Computed values

monoclinic H2Ba2SOI2 (Cm, monoclinic) by r²SCAN+rVV10 -> Ba-site bond distance averaged over the first neighbor shell 2.821 Å